Ni₃Zr₄S₈ [P3m1, #156]
functional: DFT-HSE06
calculated electronic band gap: 0.7 eV